Cl at the coincidence interface of Cu(111) with Ti(0001), most stable site, one solute atom per 0.66 nm², matched at 4:3 surface cells, rotated by 30°, Ti strained by -0.6% and -0.6% by r2SCAN (remark: an idealized interface, with no sites tried inside the Ti; a lower, rearranged form isn't counted) -> nearest Cu neighbor distance of the Cl solute 2.26 Å, nearest Ti neighbor distance of the Cl solute 2.30 Å, magnetic moment of the Cl solute (Hirshfeld) 0.00 μB, Cl solute Voronoi volume 13.9 Å3